{"formula": "intermetallic PtCu₂Al", "sg": "F-43m, no. 216", "xc": "DFT (r2SCAN)", "a-axis lattice constant [Å]": 5.936, "calculated density [g/cm3]": 11.09, "mean nearest-neighbour distance [Å]": 2.570, "shortest nearest-neighbor distance [Å]": 2.570}
{"formula": "cesium ruthenium oxide Cs₄RuO₄", "sg": "I4/m, no. 87", "case": "(001) surface plane, 11.8 Å thick film", "xc": "DFT (r2SCAN)", "remark": "not the ground state", "largest single-site spin moment (m_max) [Bohr magnetons]": 1.176}
{"formula": "strontium calcium oxide Sr₂CaO₃", "sg": "P-3m1, no. 164", "case": "barium-for-strontium substitution, sublattice concentration 1/8", "xc": "hybrid DFT (HSE06)", "theoretical max. energy gap near EF [eV]": 4.621, "theoretical electronic gap between occupied and empty levels [eV]": 4.621}
{"formula": "K2NiF4-type barium orthostannate", "case": "(100) surface plane, 4.2 Å thick film", "xc": "MS1", "theoretical minimum direct energy gap [eV]": 2.638}
{"formula": "BaSi2TeO8", "sg": "C2/m", "case": "Al substituting for Si, 1 in 6", "xc": "DD-RSH-CAM", "theoretical max. energy gap near EF [eV]": 6.058, "theoretical electronic gap between occupied and empty levels [eV]": 6.058, "total spin moment per cell [Bohr magnetons]": 1, "largest single-site spin moment (m_max) [Bohr magnetons]": 0.814}
{"formula": "intermetallic Fe₃Co₂Ni₃", "sg": "P3m1, no. 156", "case": "manganese-for-iron substitution (site 1 of 3), x_Mn = 8.33%", "xc": "DFT (PBEsol)", "remark": "doubtful", "a-axis lattice constant [Å]": 2.461, "c lattice constant [Å]": 16.10, "average nearest-neighbor distance at the 12-coordinate dopant site [Å]": 2.453, "atomic volume change ΔΩ/Ω0 [%]": -0.416}
{"formula": "intermetallic CeZn₂Al₂", "sg": "I4/mmm, no. 139", "case": "cadmium-for-zinc substitution, sublattice concentration 1/10", "xc": "hybrid DFT (HSE06)", "density of electronic states g(E) within roughly 0.4 eV on either side of the Fermi level [states/eV per atom]": 0.242, "spin polarization near the Fermi level [%]": -0.49, "total spin moment per cell [Bohr magnetons]": 5.105, "largest single-site spin moment (m_max) [Bohr magnetons]": 0.987}
{"formula": "yttrium gallium nitride Y₇Ga₃N₂", "sg": "P2/m, no. 10", "xc": "HISS", "density of electronic states g(E) within roughly 0.4 eV on either side of the Fermi level [states/eV per atom]": 0.283}
{"formula": "intermetallic HfPd₄Au₄", "sg": "I4/mmm, no. 139", "case": "(001) surface plane, 3.9 Å thick film", "xc": "BEEF-vdW", "remark": "doubtful: it includes the strain energy of another functional's geometry", "surface energy per unit area [J/m2]": 1.31}
{"formula": "SrGeV₂O₈", "sg": "C2/m, no. 12", "case": "(100) surface plane, 12.6 Å thick film", "xc": "DFT (LDA)", "ionization energy [eV]": 6.72}
{"formula": "intermetallic MgIn₁₂Sn₃", "sg": "P4/mmm, no. 123", "case": "neutral tin monovacancy (site 1 of 2), 32-atom simulation cell, with respect to the elemental phases", "xc": "hybrid DFT (HSE06)", "remark": "doubtful: it includes the strain energy of another functional's geometry", "energy of formation [eV]": 0.11}
{"formula": "Ni₃IrCo₂GeSi₅", "sg": "Pmm2, no. 25", "xc": "revTPSS", "remark": "doubtful: it includes the strain energy of another functional's geometry", "enthalpy of formation [eV/atom]": -0.47}
{"formula": "HfZrTaSe6", "sg": "P3m1", "case": "Cl substituting for Se (site 2 of 6), 1 in 24", "xc": "DFT (r2SCAN)", "remark": "doubtful: it includes the strain energy of another functional's geometry", "substitution energy [eV]": -0.34}
{"formula": "intermetallic TiIrZnGa", "sg": "F-43m, no. 216", "xc": "r2SCAN+SOC", "harmonic average of the effective mass of holes over crystal directions [m_0]": 0.553}
{"formula": "thallium cadmium bromide TlCdBr₃", "sg": "Pnma, no. 62", "case": "(001) surface plane, 22.8 Å thick film", "xc": "WC", "ionization energy [eV]": 6.18}
{"formula": "Co4Pd2Ni", "sg": "R3m", "xc": "r2SCAN-L", "density of electronic states g(E) within roughly 0.4 eV on either side of the Fermi level [states/eV per atom]": 1.095, "spin polarization near the Fermi level [%]": -68.20, "largest single-site spin moment (m_max) [Bohr magnetons]": 1.873}